DFT-HSE06 predicts that the (001) surface of Au3In in Pmmn (10.3 Å film) (remark: doubtful) has a work function of 4.87 eV. B1WC gives a neutral O interstitial in Mg4TiSiO8 in C2/m (28-atom cell) a calculated widest gap near the Fermi level of 4.600 eV and a calculated gap between filled and empty levels of 4.600 eV. DFT (LDA) gives a neutral P vacancy (site 2 of 4) in Al2PAs in P3m1 (64-atom cell, from the pure elements) (remark: doubtful: it includes the strain energy of another functional's geometry) a defect formation energy of 4.14 eV. PET-OMAD-S (machine-learned potential) gives NbK$_{2}$Cl$_{2}$Br$_{4}$ in C2/m an energy of formation of -1.48 eV per atom. DFT-HSE06 gives a neutral Al vacancy (next to 8 Al and 4 Ti) in TiMoAl4 in I-4m2 (48-atom cell, from the pure elements) (remark: doubtful: it includes the strain energy of another functional's geometry) a defect formation energy of 1.87 eV. HSE06+D3(BJ) predicts that a two-dimensional (2D) nanosheet of Sn$_{4}$TiS$_{8}$Se$_{2}$ in C2/m (thickness 1 layer) has an ionization potential of 6.64 eV. DFT-r2SCAN predicts that the (100) facet of CuIrRu in P4/nmm (t$_{film}$ = 10.7 Å) has a mean distance to the nearest neighbour of 2.543 Å, a distance between the film's outermost nuclei of 9.195 Å and a shortest distance between two atoms of 2.438 Å. WC predicts that a mercury-for-zinc substitution (site 2 of 2) in Zn$_{3}$NiZr$_{4}$ in P4/mmm (substitution level 1/12) has a density of states within about 0.4 eV of the Fermi level of 0.828 states/eV per atom. DFT-HSE06 gives Zn$_{7}$S$_{3}$Te$_{2}$Se$_{2}$ in Imm2 a calculated band gap of 1.64 eV. DFT-HSE06 predicts that Ru$_{6}$MnV$_{5}$ in Cmmm (remark: not the ground state) has a density of states within about 0.4 eV of the Fermi level of 0.494 states/eV per atom, a spin polarisation near the Fermi level of 67.19 % and a largest spin moment on one atom of 4.081 μB. HSEsol predicts that Lu$_{4}$Y$_{3}$LaO$_{12}$ in Pm has a calculated band gap of 6.16 eV. DFT-HSE06 predicts that a neutral O vacancy in Ba3SiO in Imma (30-atom cell) (remark: doubtful) has a net spin moment of the cell of 0.500 μB and a largest spin moment on one atom of 0.014 μB.